PW91 run on hexagonal calcium hydride (remark: doubtful: it includes the strain energy of another functional's geometry) finished: ΔE (vs. Pnma phase) = 57.10 meV per atom
PET-OMAD-S (machine-learned potential) run on platinum silicide (PtSi) in #221 finished: ΔE (vs. Pnma phase) = 435.9 meV per atom
RPBE run on B2 nickel monosilicide in #221 (remark: doubtful: it includes the strain energy of another functional's geometry) finished: ΔE (vs. Pnma phase) = 196.2 meV per atom
SevenNet-l3i5+D3(BJ) (machine-learned potential) run on BaH2 in Fm-3m finished: ΔE (vs. Pnma phase) = 10.05 meV per atom
SCAN run on rock-salt GeSe in Fm-3m (remark: doubtful: it includes the strain energy of another functional's geometry) finished: ΔE (vs. Pnma phase) = 1.19 meV per atom
LAK run on nickel germanide (NiGe) in #216 (remark: doubtful: it includes the strain energy of another functional's geometry) finished: ΔE (vs. Pnma phase) = 560.2 meV per atom
r2SCAN+D3(BJ) run on antimony sulfoiodide (SbSI) in #62, optimized starting from the Pna2_1 phase (remark: doubtful: it includes the strain energy of another functional's geometry) finished: ΔE (vs. Pnma phase) = 0.03 meV per atom